Computed values

diamond(111), with one H on each top C atom, after adsorbing 18.3 O per nm², cell area 0.88 nm² | RPBE//r2SCAN+rVV10 (remark: r2SCAN+rVV10 missed its lab check on level shifts) | shift of the vacuum level from the unmodified surface (against the potential deep in the slab) 1.85 eV
rearranged model of NH2- and NH-bearing amorphous Si3N4 with HF adsorbed at an areal density of 1.7 nm⁻², cell area 1.16 nm² | r2SCAN+rVV10 (remark: a rebuilt layer, which a real surface needn't reach; one patch of a glass that a learned potential made; the starting surface has a lower form) | shift of the vacuum level from the unmodified surface (against the potential deep in the slab) -0.39 eV